Simulation summary

Crystal	Space group	Case	Theory	Result
FeNi6	I4/mmm	(100)-oriented surface, 4.9 Å thick film	EAM (force field)	surface energy 2.01 J/m2
K2BeGeCl6	R3	-	GGA-PBEsol	formation energy -1.50 eV/atom